| crystal | space group | theory | remark | total magnetic moment per atom [μB per atom] |
|---|---|---|---|---|
| orthorhombic Cs<sub>2</sub>Se<sub>3</sub> | Cmc2<sub>1</sub>, no. 36 | r2SCAN+rVV10 | - | 0.00 |
| Zr3Al3C5 | P63/mmc | r2SCAN meta-GGA | - | 0.00 |
| tetragonal FeCo<sub>4</sub>In<sub>5</sub> | P4/mmm, no. 123 | r2SCAN meta-GGA | the magnetic order is undecided | 0.00 |
| hexagonal Ca<sub>2</sub>Al<sub>3</sub>Si | P6/mmm, no. 191 | r2SCAN meta-GGA | - | 0.00 |
| CsCl-type ThTe | - | r2SCAN meta-GGA | - | 0.00 |
| rhombohedral ZnAlPS | R3m, no. 160 | r2SCAN meta-GGA | - | 0.00 |
| Mn3Co3Ga2 | Pmmm | r2SCAN meta-GGA | the magnetic order is undecided | 1.92 |
| monoclinic Sr<sub>2</sub>Ta<sub>2</sub>O<sub>7</sub> | P2<sub>1</sub>/c, no. 14 | r2SCAN meta-GGA | - | 0.00 |